Computed values

| Formula | Space group | Case | Theory | Remark | Result |
|---|---|---|---|---|---|
| nickel monoaluminide | Pm3̄m | K dissolved, rich limits set by the pure elements or spontaneous vacancies, ignoring other compounds | PBEsol on r2SCAN geometries | the same calculation in r2SCAN missed its lab check | activation energy for Al-vacancy-mediated diffusion at equilibrium under Ni-rich conditions, referenced to the most stable site 2.46 eV; equilibrium Ea for Al-vacancy-assisted diffusion from the ground-state site, Al-rich 3.89 eV |
| the reactant complex of the gas-phase ligand exchange BCl3 + Si(CH3)3(N(CH3)2) → BCl2N(CH3)2 + SiCl(CH3)3 | - | singlet | PW6B95-D3(BJ)//ωB97X-D3(BJ) | not checked against measurements | enthalpy at 298 K with respect to the infinitely separated reactants -105.7 kJ/mol |
| copper | Fm3̄m | ordered Si-for-Cu substitution (1 per 16 Cu sites), neutral Cu15Si cell of symmetry Im-3m, in tension along [110], other stresses relaxed | RPBE | - | true stress at 8.8% elongation 4.00 GPa; true stress at 10% elongation 3.61 GPa |
| o-hafnia | Pca2₁ | Ta-H pair (Ta(Hf)–Hᵢ), charge -3, C1 symmetry | PBEsol at r2SCAN's lattice | - | d(H–Ta) at the defect 1.796 Å |
| wurtzite CaO with 8 Zn on Ca sites in a 16-formula-unit supercell | - | one quasi-random cell, stress-free | LDA | not checked against measurements; the wurtzite cell's phonons weren't tested | energy relative to the rock-salt phase 44.5 meV per formula unit |
| the aqueous cleavage of the Si-O bond of Si(OH)F2-OSiH3 (a cluster model of SiO2) by HF | - | 2 further explicit waters, etchant at 1 mol/L, associative path | DLPNO-CCSD(T)/CBS//B3LYP-D4 plus ωB97M-V/SMD solvation | this method missed its lab check; the change with temperature is unreliable | per-bond log10 TST rate (rate in s⁻¹) for 1 M etchant at T = 80 °C 4.3 |
| β-ZrF₄(100) plus one ZrF₄ formula unit | - | ligand transfer F* + Si(CH3)3(NMe2) → NMe2* + SiF(CH3)3, which hands NMe2 to the added Zr atom (originally bonded to 6 F), 1.54 nm² cell | rev-vdW-DF2//r2SCAN+rVV10 | r2SCAN+rVV10 missed its lab check on barriers; a lower path may exist | reaction barrier with respect to the adsorbed reactant 1.11 eV; energy of the TS referenced to the separated reactants -0.09 eV; energy barrier of the back reaction from the adsorbed products 0.88 eV; overall activation energy with desorption included, taken as the largest climb from any state to a later one 1.11 eV |
| magnesium aluminate spinel | Fd3̄m | Mn atom occupying a Mg lattice site, in the growth that favours it most, with chemical potentials relative to the elements of 0 eV for Mn and -2.09 eV for Mg | r2SCAN with HSE06 band edges | not checked against measurements | charge-state +2 formation energy (EF at the VB maximum) -3.79 eV; charge-state +1 formation energy (EF at the VB maximum) -2.38 eV; charge-state 0 formation energy (EF at the VB maximum) 0.05 eV; charge-state -1 formation energy (EF at the VB maximum) 7.73 eV; defect formation energy E^f for a mid-gap Fermi level 0.05 eV |
| Y diffusion in bulk Rh | - | - | RPBE | the same calculation in r2SCAN missed its lab check | substitutional yttrium energy relative to the most stable yttrium state there 0.00 eV; ΔE(Y_Rh–V_Rh) vs. the lowest-energy Y configuration there 1.24 eV |
| Si substituting for Ni at the coincidence interface of NiAl(110) with N-terminated wurtzite AlN(000-1) | - | substituting on the most open Ni site, one solute atom per 0.93 nm², matched at 8:11 surface cells, rotated by 12.4°, AlN strained by 3.7% and -2.7% | r2SCAN | not checked against measurements; an idealized interface, with no sites tried inside the AlN | impurity segregation energy with respect to a substitutional lattice site in bulk NiAl (negative if bound) -1.63 eV |
| adsorbate-free Mo(110) surface | - | ordered monolayer of the carboxylic acid C12H25NO2 (R-COOH → RCOO* + ½ H2, R = 11-aminoundecyl) | BEEF-vdW on rev-vdW-DF2 geometries | not checked against measurements; a small difference, which magnifies errors; at one density or more, a carboxylate has bent over, and binds through its carbon too | incremental reaction energy per added molecule (3.58 → 4.09 nm⁻², negative if exothermic) -1.3 eV; incremental reaction energy per added molecule (4.09 → 4.77 nm⁻², negative if exothermic) -2.8 eV |
| a-In–Ga–Zn–O with cation ratio In:Ga:Zn = 1:3:6 | - | In atom (with a share of the trapped electrons; neighbours O at 2.18, 2.19, 2.22 and 2.41 Å; nearest metal Zn at 2.59 Å; 2.67 Å from the defect) at interstitial H (charge -1; as a hydroxyl; nearest metals Zn at 2.4 Å, Zn at 2.4 Å, Ga at 2.6 Å, In at 2.7 Å and Ga at 3.0 Å) | LAK on r2SCAN geometries | such values missed their lab check, which had only other elements; a learned potential made the glass; metals trap two of the electrons, and in HSE06 such forms are almost never as stable as charge +1; includes a lasting rearrangement of the glass | quadrupole coupling constant C_Q of ¹¹⁵In -381 MHz; asymmetry ηQ of the quadrupole coupling tensor 0.28 |
| α-cristobalite SiO2(101) with 4.9 single silanols per nm² | - | reaction O-H* + Mn(MeCp)(CO)3 → O-Mn(CO)3* + MeCpH (first ligand exchange), 1.63 nm² cell | ωB97M-V//r2SCAN+rVV10 | r2SCAN+rVV10 missed its lab check on barriers; a higher saddle may lie on the way | activation energy with respect to the adsorbed reactant 2.40 eV; apparent barrier referenced to separated reactants 1.62 eV; reverse barrier height with respect to the products in their adsorbed state 0.70 eV; overall reaction barrier, maximum energy rise from any state to a subsequent state, including product desorption 2.44 eV |
| β-Si₃N₄(0001) functionalized with OH at 6.0/nm² and NH at 6.0/nm² | - | band of the N-H stretch of hydrogen-bonded NH bonded to two Si (one mode per cell) at the reacting site before the step O-H* + SiMe3(NMe2) → O-SiMe3* + HNMe2, 1.5 nm² cell | r2SCAN+rVV10 | such values missed their lab check in r2SCAN+rVV10; rough for a hydrogen-bonded group | anharmonic wavenumber ν̃_anh (Morse approximation) 3240 cm⁻¹ |
| a-In–Ga–Zn–O with cation ratio In:Ga:Zn = 1:2:1 | - | O atom (bonded to 1 In and 2 Ga; 3.45 Å from the defect) at an O vacancy holding one H (charge +1; as H on metal; the missing O was bonded to 1 In, 1 Ga and 1 Zn; nearest metals Zn at 2.0 Å, Ga at 2.0 Å, In at 2.9 Å, Ga at 3.1 Å and Ga at 3.2 Å) | LAK on r2SCAN geometries | such values missed their lab check; a learned potential made the glass | C_Q(¹⁷O) 4.76 MHz |
| C on Si's site near the interface of nitrided SiO2 on the polar faces of 4H-SiC | - | 3.2 Å into the 4H-SiC from interface 1, the Si face, (0001), of 4H-SiC against nitrided SiO2, at a site bonded to 4 C | HSE06 | one site in one model | spin-only total magnetic moment of the supercell, charge state +1 1 Bohr magnetons; distance from the C atom to its nearest bonded neighbour, C, charge state +1 1.504 Å; IAO partial charge on C (charge state +1) 0.21 e; largest atomic Hirshfeld spin population, on C, charge state +1 0.57 Bohr magnetons |
| cleavage of the Al–N bond by aqueous HF₂⁻ in the AlCl₂(H₂O)-NHAl(OH)₂(H₂O) cluster model of AlN | - | 3 further explicit waters, etchant at 1 mol/L, a path on which the metal first binds the new group | PBE0-D3(BJ)/SMD//B3LYP-D4 | this method missed its lab check; the metal has fewer neighbors than in many solids, so may react far more easily than its film; the metal may hold too few waters; ωB97M-V's barriers on metals are below measured ones; forms with a further bridge, which can be much lower, were left out | Gibbs free energy of activation ΔG‡ at 25 °C for the greatest climb from the reactants or any previously reached minimum 63.9 kJ/mol; per-bond log10 TST rate (rate in s⁻¹) for 1 M etchant at T = 25 °C 1.6 |
| LaF₃(0001) facet | - | reaction La(CF3COO)3* → La vacancy + La(CF3COO)3(g) at a top La atom (originally bonded to 9 F), 1.33 nm² cell | RPBE//r2SCAN+rVV10 | not checked against measurements | etch product desorption energy 1.78 eV |
| surface step Al(CH₃)₂Cl(ads) → Al(CH₃)Cl(ads) + CH₃(ads) on Al/Sc-terminated Al₃Sc(111) with a preadsorbed Br coverage of 7.7 nm⁻² | - | 1.16 nm² cell | harmonic transition-state theory on r2SCAN+rVV10//rev-vdW-DF2 | the same calculation in rev-vdW-DF2 missed its lab check on clean surfaces' barriers; may be too fast, as any rise to the separated fragments isn't counted | lg(k_fwd/s⁻¹) at 200 °C -8.1; lg(k_fwd/s⁻¹) at 300 °C -5.0; lg(k_fwd/s⁻¹) at 400 °C -2.7; base-10 logarithm of the reaction probability per incident gas molecule at 300 °C, if not blocked by the layer -17.4 |
| interstitial hydrogen in amorphous indium tin oxide (In:Sn = 5:1) | - | 155-atom sample no. 4 | DD-PBE0 | a learned potential made the glass; the activation energy is too high, to judge by measurements on In-Ga-Zn oxides | migration energy for long-range transport measured from the global-minimum site, charge state +1 1.52 eV |
| 4H-SiC (P63mc) with O on 6.25% of the Si sites (3.0×10²¹ cm⁻³) | - | periodic array of neutral dopants, site beside 4 C (quasi-cubic), at the undoped r2SCAN lattice, site symmetry m, no spin-orbit coupling | TASK on r2SCAN geometries | not checked against measurements; the structure may be peculiar to so small a cell; another form is close in energy, and other methods may prefer it; the valence band edge is ill-defined | doping shift ΔEv of the lowest-energy component of the split VB edge -0.411 eV; spectral weight carried by the lowest component of the split valence band maximum 14 %; Ev(doped) − Ev(undoped) for the second-lowest sublevel of the split edge -0.322 eV; spectral weight w of the second-lowest-lying state split from the VB edge 8 %; energy shift with doping of the third-lowest level split from the valence band edge 0.019 eV; spectral weight of the third-lowest level into which the valence band edge splits 30 % |
| clean c(4×4)β surface of AlAs(001) | - | reaction GaCl3(g) → GaCl2* + Cl* (dissociative adsorption) at the two atoms of one dimer (bare As and bare As), the dimer is the middle one of its block, 1.28 nm² cell | HSE06-D3(BJ)//r2SCAN+rVV10 | not checked against measurements | reactant Ead (negative for exothermic adsorption) -1.14 eV; reaction energy relative to the separated reactants -0.95 eV |
| one Br atom on free-standing graphene with a divacancy | - | where it lands | r2SCAN+rVV10 | - | highest harmonic normal-mode frequency of the guest with all host atoms fixed 148 cm⁻¹ |
| added Ta atom in a-In₂O₃ | - | charge +5, mean over cells | PBEsol on r2SCAN geometries | not checked against measurements; a learned potential made the glass; a saddle is unconfirmed; a lower path may be missing | energy barrier to migrate 10 Å from the most stable site 6.98 eV |
| elementary step AlH(CH₃)₂* → Al(CH₃)₂* + H* on RuAl(100) (Al termination) with acac pre-adsorbed at 2.5 per nm² | - | 1.61 nm² cell, acac: acetylacetonate | optB88-vdW//rev-vdW-DF2 | the same calculation in rev-vdW-DF2 missed its lab check on clean surfaces' barriers; the barrier may be too high, as the path starts above the reactants' lowest state; the layer rearranges into a higher form than its reference, and a lower one may exist | Ea from the adsorbed reactant 1.60 eV; reverse activation barrier from the separately adsorbed products 1.59 eV; ETS relative to the gas-phase reactant 0.00 eV |
| uncoated rutile-phase SnO₂(110) | - | ordered monolayer of the phosphonic acid C6H7O3P (R-PO(OH)2 → RPO3H* + H*, R = phenyl, H* on a surface anion), 4.66 molecules per nm², 2 per cell | rev-vdW-DF2 | this kind of calculation missed its lab check; sensitive to the slab's thickness; such tilts were far too large; not every molecule is bonded to the surface; protons moved, so the layer isn't quite the equation's product | average tilt of the tails away from the perpendicular to the surface 14 ° |
| amorphous In-Ga oxide (In:Ga = 1:2) | - | O atom (bonded to 1 In and 2 Ga at 1.84 to 2.10 Å), defect-free, quenched sample 6 | r2SCAN with semicore states | such values missed their lab check; a learned potential made the glass | C_Q(¹⁷O) 5.38 MHz |
| gaseous PH2Ph | - | name: phenylphosphine | binary-encounter-Bethe (BEB) theory on G0W0 levels//ωB97X-D3(BJ) | not checked against measurements | total electron-impact ionization cross section at 70 eV 18.5 Å²; total electron-impact ionization cross section at 100 eV 17.7 Å²; total electron-impact ionization cross section at 200 eV 13.7 Å²; total electron-impact ionization cross section at 500 eV 7.86 Å²; total electron-impact ionization cross section at 1000 eV 4.73 Å² |
| the aqueous cleavage of the Si-N bond of Si(OSiH3)2(NH2)-NHSiH3 (a cluster model of silicon oxynitride) by HF with H3PO4 | - | 3 further explicit waters, etchant at 1 mol/L, its parts already together, associative path | ωB97M-V/C-PCM//B3LYP-D4 | this method missed its lab check | relative Gibbs energy of intermediate 3 (adduct, 25 °C, separated reactants = 0) -64.3 kJ/mol; fourth transition-state free energy with respect to infinitely separated reactants (silicon–oxygen bond cleavage, 25 °C) -10.2 kJ/mol; G(INT4, adduct) − G(separated reactants) at 25 °C -20.7 kJ/mol; Gibbs energy of the fifth transition state relative to the separated reactants (Si-O forms, 25 °C) 10.6 kJ/mol; ΔG(INT5, adduct) at 25 °C relative to separated reactants -33.0 kJ/mol; Gibbs energy at 25 °C of the sixth reaction intermediate (adduct) minus that of the separated reactants -51.9 kJ/mol |
| an antiparallel bilayer of CdI2-type ZnCl2 on GaS in AbbA AcB stacking | - | sites lettered from the bottom, anions in capitals, strained to a common lattice | optB86b-vdW | not checked against measurements | stacking energy relative to AbbA BaC 55.17 meV per unit cell; van der Waals gap (distance between facing atomic planes) 3.658 Å; electrostatic potential jump from the vacuum below to the vacuum above 38.2 mV |
| antiparallel bilayer of H-WTe2 with its upper layer shifted 5/12 of the cell's long diagonal from AbA AcA stacking | - | sites lettered from the bottom, anions in capitals, AbA BaB is at 1/3 | r2SCAN+rVV10 | not checked against measurements | relative energy with respect to AbA BaB stacking 16.06 meV per unit cell; van der Waals gap (distance between facing atomic planes) 3.619 Å |
| a-In–Ga–Zn–O with cation ratio In:Ga:Zn = 3:1:1 | - | Zn atom (neighbours O at 1.93, 1.94 and 2.01 Å; H at 1.68 Å; nearest metal Zn at 3.03 Å; 1.68 Å from the defect) at an O vacancy holding one H (charge +1; as H on metal; the missing O was bonded to 2 In and 2 Zn; nearest metals Zn at 1.9 Å, Zn at 1.9 Å, In at 2.1 Å, In at 2.5 Å and Zn at 3.7 Å) | LAK ΔSCF on r2SCAN geometries | not checked against measurements; a learned potential made the glass; without the cell's charged background, about 0.2 eV higher per unit of positive charge | zinc 2p core-level binding energy minus its mean value in the film without defects 0.10 eV |